First-principles data

LaGaSnO5 (Pbam) by r2SCAN -> net moment 0.00 μB/atom
Li3TaTe4 (I-42m) by r2SCAN -> net moment 0.00 μB/atom
Pb2Bi2SnTe2Se2S2 (R-3m) by HSE06+D3 -> net moment 0.00 μB/atom
Al10As4S9 (P63) by r2SCAN+rVV10 -> net moment 0.00 μB/atom
LuSc3Mo4C8 (P3m1) by r2SCAN -> net moment 0.00 μB/atom
Ba8Bi6O21 (P-1) by r2SCAN -> net moment 0.00 μB/atom
ScTeSe4 (C2/m) by vdW-DF3-opt2 -> net moment 0.00 μB/atom
KTmO2 (P63/mmc) by HSE06 (remark: 4f moments left out) -> net moment 0.00 μB/atom
Ba2La4Mg3HfTa2O18 (P21/c) by r2SCAN -> net moment 0.00 μB/atom
NaCu3S3 (P63/mmc) by r2SCAN+rVV10 -> net moment 0.00 μB/atom
BaLaIr3Ge5 (P4mm) by SCAN -> net moment 0.00 μB/atom
germanium monosulfide (GeS) (Cmcm) by r2SCAN+rVV10 -> net moment 0.00 μB/atom